1. triclinic TcHg11Te4S8 [#1]: r2SCAN+rVV10 volume 28 Å³ per atom
2. tetragonal In3AgPdRh4Mn3 [#129], (001)-oriented surface, slab: large: learned potential, on a structure that it relaxed and DFT didn't adsorption energy of O by a learned potential, on a structure that it relaxed and DFT didn't 0.22 eV, adsorption energy of CO by a learned potential, on a structure that it relaxed and DFT didn't -0.44 eV, adsorption energy of O less that of CO by a learned potential, on a structure that it relaxed and DFT didn't 0.66 eV
3. orthorhombic trizirconium tetranitride: DFT-r2SCAN calculated least direct gap 1.46 eV [measured: Zr3N4 (cubic Th3P4 type, I-43d): band gap = 1.6 eV (direct; spectroscopy combined with theory, soft X-ray spectroscopy)]
4. CoNi5Cu5ZnH6 [Pmmm]: DFT-HSE06 calculated band gap 0.0 eV
5. Zr3Pd3CdAs2 [Imm2]: r2SCAN+rVV10 energy of formation -0.7 eV per atom
6. PoO(TeO3) [Pnma]: a search for surface states (r2SCAN+rVV10) (remark: may differ on a face or cut of like energy) calculated reach of empty surface states into the gap 0.06 eV, calculated reach of filled surface states into the gap 0.00 eV, calculated part of the gap that surface states fill 0.06 eV
7. Ba15Lu15ScIr4O45 [P1]: DFT-r2SCAN volume 15 Å³ per atom
8. HfGe2 [P6222]: DFT-HSE06 calculated band gap 0.0 eV [measured: HfGe2 (Cmcm): band gap = 0 eV (a metal, no gap)]
9. orthorhombic AgAc3S2 [#63]: r2SCAN+rVV10 bulk modulus 65 GPa
10. orthorhombic Zn5O4F2 [#31]: DD-RSH-CAM with spin-orbit coupling calculated excess of the least direct gap over the band gap by DD-RSH-CAM 0.00 eV
11. Cu13O7 [P-1], (001) surface: r2SCAN+U surface energy 0.5 J/m²
12. rhombohedral Sc2AgLiSe2S2 [#166]: DFT-HSE06 volume 20 Å³ per atom
13. Ti4Os5Ge [P21/m], (103) surface: DFT-r2SCAN work function 4.8 eV
14. tetragonal BeZnS2 [#122], P_S defect: the study of a defect (r2SCAN+rVV10, against HSE06's band edges, with one trapped carrier's self-interaction removed) defect's formation energy in mid-gap, under the growth that favours it 0.77 eV
15. orthorhombic Rb2GeO3 [#36], treated as non-magnetic: DFT-HSE06 energy of formation -1.7 eV per atom
16. orthorhombic RhSiTe [#61], (001)-oriented surface: DFT-r2SCAN (remark: on (001), next to Rh) barrier to splitting adsorbed H2 in r2SCAN 0.18 eV, transition-state energy for splitting H2 in r2SCAN -0.04 eV, energy of H2's fragments side by side in r2SCAN -0.07 eV